Calculated properties

When substitutional Mn solute on the Ga site at the (0001) growth fault (I1) in GaN (P6_3mc) (charge state -1) is calculated with r²SCAN, the Q_Bader(Mn), site nearest the fault plane is 1.31 e, the nearest-neighbour distance of Mn at the site closest to the fault plane is 2.062 Å, the net atomic charge of Mn from Bader analysis, far from the fault is 1.31 e and the shortest interatomic distance to Mn at a site far from the fault is 2.063 Å.

When Mn solute atom at an Al lattice site near the I2 SF on (0001) of AlN (P6_3mc) (charge state -1) is calculated with r²SCAN, the Q_Bader(Mn), site nearest the fault plane is 1.27 e, the nearest-neighbour distance of Mn at the site closest to the fault plane is 2.046 Å, the net atomic charge of Mn from Bader analysis, far from the fault is 1.29 e and the shortest interatomic distance to Mn at a site far from the fault is 2.054 Å.

When Mn at an interstitial site in HfN (Fm-3m) is calculated with r²SCAN, the partial charge on manganese from Bader analysis is 0.25 e, the magnetic moment on the Mn atom is 0.0 Bohr magnetons, the relaxation volume is 17.1 Å3, the minimum Mn-N distance is 1.94 Å and the minimum Mn-Hf distance is 2.07 Å.

When Ti-site Mn in TiN (Fm-3m) is calculated with r²SCAN, the partial charge on manganese from Bader analysis is 1.34 e, the magnetic moment on the Mn atom is 3.87 Bohr magnetons, the relaxation volume is 1.1 Å3 and the minimum Mn-N distance is 2.16 Å.

We ran r²SCAN on Mn at an interstitial site in ZrN (Fm-3m) and found that its partial charge on manganese from Bader analysis is 0.35 e, its magnetic moment on the Mn atom is 0.0 Bohr magnetons, its relaxation volume is 16.1 Å3, its minimum Mn-N distance is 1.93 Å and its minimum Mn-Zr distance is 2.04 Å.

When Mn adatom on free-standing 1H-MoSe2 monolayer with a MoSe_6 vacancy, one Mo removed with all six nearest Se (as adsorbed) is calculated with r²SCAN+rVV10, the atoms-in-molecules (AIM) charge on Mn is 0.64 e, the site-projected moment of Mn (Hirshfeld scheme) is 4.38 Bohr magnetons, the net spin moment is 3 Bohr magnetons, the shortest Mn-Se distance is 2.47 Å and the shortest Mn-Mo distance is 2.81 Å.

When Mn on Si's site in NiSi (Pnma) is calculated with r²SCAN, the partial charge on manganese from Bader analysis is 0.80 e, the magnetic moment on the Mn atom is 3.92 Bohr magnetons, the relaxation volume is 2.7 Å3, the minimum Mn-Ni distance is 2.41 Å and the minimum Mn-Si distance is 2.67 Å.

When Mn migration by the interstitial mechanism in Ta2N (P-31m) is calculated with r²SCAN, the Bader charge on Mn at the saddle point is -0.76 e, the μ(Mn) at the transition state is 0.0 Bohr magnetons, the relaxation volume at the saddle point is 13.0 Å3 and the minimum Mn-Ta distance at the transition state is 2.07 Å.